Compound; Symmetry; System; Functional; Remark; Result
surface Al(C2H5)3 splitting into Al(C2H5)2 and C2H5, all adsorbed, on Al/Rh-terminated RhAl(110) precovered with 4.0 C2H5 per nm²; -; cell cross-section 1.01 nm^2; harmonic transition-state theory on RPBE//rev-vdW-DF2; "it may split as it lands; the barrier may be too high, as the path starts above the reactants' lowest state; the layer rearranges into a higher form than its reference, and a lower one may exist; the saddle is mainly another motion than the bond's breaking; may be too fast, as any rise to the separated fragments isn't counted; the reactant is unbound in this method, so this means little"; "log10 of the forward rate constant in s⁻¹ (200 °C) 3.4; log10 of the forward rate constant in s⁻¹ (300 °C) 5.0; log10 of the forward rate constant in s⁻¹ (400 °C) 6.1"
cubic zinc telluride; -; (P_Te + Vac_Te) complex, charge-state-specific ground-state geometry; DD-r2SCAN; not checked against measurements; "relaxation volume (charge +1, Fermi level at the valence band top) 5.5 Å³; relaxation volume (charge +1, Fermi level at the conduction band bottom) 22.4 Å³; slope of the formation energy with tensile biaxial strain in the (001) plane (charge +1, Fermi level at the valence band top, minimum over orientations) -25 meV/%; slope of the formation energy with tensile biaxial strain in the (001) plane (charge +1, Fermi level at the valence band top, maximum over orientations) -11 meV/%; slope of the formation energy with tensile strain under uniaxial stress along [110] (charge +1, Fermi level at the valence band top, minimum over orientations) -19 meV/%; slope of the formation energy with tensile strain under uniaxial stress along [110] (charge +1, Fermi level at the valence band top, maximum over orientations) -6 meV/%"
ordered Mg0.5Zn0.5O; Pmc2_1; Au_Mg center, chemically ordered alloy, elemental reservoirs (Δμ_i = 0 for all species); DFT-HSE06; not checked against measurements; "formation energy with Fermi level in mid gap 7.73 eV; most stable charge with Fermi level in mid gap 0.00 e; formation energy with Fermi level at valence band top (charge +1) 6.58 eV; formation energy with Fermi level at valence band top (charge 0) 7.73 eV; formation energy with Fermi level at valence band top (charge -1) 9.80 eV"
wurtzite GaN; P63mc; interstitial Fe, in the lowest form on its migration path; DFT-HSE06; "a rival form or path lies close; not checked against measurements"; "relaxation volume (charge +1, Fermi level at the valence band top) 15.2 Å³; relaxation volume (charge +1, Fermi level at the conduction band bottom) 21.3 Å³"
baddeleyite-type hafnia; -; (S_O + Sr_Hf) complex, charge-state-specific ground-state geometry; DFT-r2SCAN; not checked against measurements; "lowest principal value of the elastic dipole (positive if it expands the crystal) (charge +2, Fermi level at the valence band top) 16.8 eV; middle principal value of the elastic dipole (positive if it expands the crystal) (charge +2, Fermi level at the valence band top) 26.6 eV; highest principal value of the elastic dipole (positive if it expands the crystal) (charge +2, Fermi level at the valence band top) 30.8 eV"
cubic Y2O3; Ia-3; N on O's site, net spin 1 μB at charge +4 and 2 μB at charge +3, in a metastable form at charge +3; DFT-r2SCAN; "it has rearranged away from the named sites; one charge is never the lowest (negative U); a lower electronic state was found; this method missed its lab check"; "transition level above valence band (+4/+3) 2.08 eV; transition level below conduction band (+4/+3) 2.59 eV"
vanadium mononitride; P-6m2; Rh_N center; optB86b-vdW on r2SCAN geometries; "not checked against measurements; may not be converged with the cell's size"; solution energy (against bulk Rh and N2) 9.27 eV
NH2/NH-terminated β-Si3N4(0001) (6.0 and 6.0 nm⁻², respectively); -; reaction N-H* + B(OiPr)3 → N-B(OiPr)2* + iPrOH (first ligand exchange), slab area 1.50 nm² per cell; r2SCAN+rVV10; -; "H-O distance at the transition state (a bond that the reaction forms) 1.18 Å; B-N distance at the transition state (a bond that the reaction forms) 1.57 Å; N-H distance at the transition state (a bond that the reaction breaks) 1.35 Å; B-O distance at the transition state (a bond that the reaction breaks) 1.69 Å; lower bound on the transition state's imaginary frequency 1203 cm-1"
α-quartz SiO2; P3221; Zr on Si's site next to interstitial O, net spin 2 μB at charge +2 and 1 μB at charge +1; DFT-HSE06; "it has rearranged away from the named sites; one vibration describes it poorly; from an extrapolated curve; such values missed their lab check"; Huang Rhys factor (charge +2, from the geometry of charge +1) 75
4H-silicon carbide; P6_3mc; (Mg_Si + C_i) complex, 4H polytype, charge +1, spin 1/2, on the quasi-cubic site of Si, about Cs symmetry, nucleus: Si with 4 C at 1.87 to 1.88 Å, 2.52 Å from the atom with the most spin, mean of 2 alike; r2SCAN on HSE06 geometries; the isotropic part lacks core polarization; "isotropic ²⁹Si hyperfine coupling a -44.8 MHz; axial ²⁹Si hyperfine coupling b (A∥ = a + 2b) -1.98 MHz"
interstitial B near the interface of HfO2/SiO2 on Si(001) (model 2); -; 0.0 Å into the amorphous SiO2 from interface 3, the second interface of SiO2 with HfO2, bonded to 2 O at charge +3, bonded to 2 Hf + 1 O at charge -1; HISS; "one site in one model; includes a wider rearrangement of the stack; the defect moves or rebonds away from this site; not converged with the cell's size; its depth differs with its charge; the same calculation in HSE06 missed its lab check"; "effective correlation energy U (charge +2) -1.56 eV; effective correlation energy U (charge +1) 5.01 eV; effective correlation energy U (charge 0) -1.68 eV"
aqueous-phase Si–N bond scission by F⁻/NH4⁺ in the SiN_x model cluster Si(NHSiH3)2(NH2)-NHSiH3; -; 3 extra explicit H2O, [preassociated etchant] = 1 M, associative mechanism; r2SCAN-D4/SMD//B3LYP-D4; "this method missed its lab check; the change with temperature is unreliable; probably overstates the barrier, as another protonated group would leave first; ωB97M-V's Si-N barriers are far below those from measured etch rates"; log10 of the Eyring rate per bond in s⁻¹ (80 °C, 1 mol/L of preassociated etchant) 4.2